According to MACE-MPA-0 (machine-learned potential), Fe5CoPd4 [Cmmm] has a formation energy of -0.02 eV/atom.
According to BLYP, tetragonal TiV5C4 [P4/m] (remark: doubtful: it includes the strain energy of another functional's geometry) has a formation energy of -0.38 eV/atom.
According to GGA-PBEsol, tetragonal BaScTi2O6 [P4/mmm] has a formation energy of -3.07 eV/atom.
At the SevenNet-l3i5 (machine-learned potential) level, tetragonal ScAu2O4 [I4_1/a] shows a formation energy of -1.25 eV/atom.
According to SevenNet-l3i5 (machine-learned potential), tetragonal Ca2TiO3F2 [P4/nmm] has a formation energy of -3.38 eV/atom.
At the LDA level, rhombohedral IrCo2NiAl4 [R-3m] shows a formation energy of -0.73 eV/atom.
At the MACE-MPA-0 (machine-learned potential) level, LiNbS3 [R-3] shows a formation energy of -0.97 eV/atom.
According to PET-OMat-S (machine-learned potential), monoclinic WVS4 [Cm] (remark: doubtful: it includes the strain energy of another functional's geometry) has a formation energy of -0.84 eV/atom.
At the MACE-MPA-0+D3(BJ) (machine-learned potential) level, trigonal Zn2Hg2STe3 [P3m1] shows a formation energy of -0.27 eV/atom.
According to mBEEF, trigonal Sn3Si3C4Ge2 [P3m1] (remark: doubtful: it includes the strain energy of another functional's geometry) has a formation energy of 0.51 eV/atom.
At the GGA-PBEsol level, rhombohedral Pb3Sn2SSe4 [R3m] shows a formation energy of -0.50 eV/atom.
According to HSE, LaNi2C4 [I41/amd] has a formation energy of 0.68 eV/atom.
According to r²SCAN, monoclinic Sr2RuFeO6 [C2/m] (remark: doubtful: it includes the strain energy of another functional's geometry) has a formation energy of -2.21 eV/atom.
According to r2SCAN+D3(BJ), monoclinic AlGa3S4I4 [Cm] has a formation energy of -0.93 eV/atom.
According to HSE, rhombohedral rubidium lead trichloride [R-3] has a formation energy of -1.57 eV/atom.
According to r2SCAN+D3(BJ), rhombohedral MgPSe3 [R-3] has a formation energy of -0.74 eV/atom.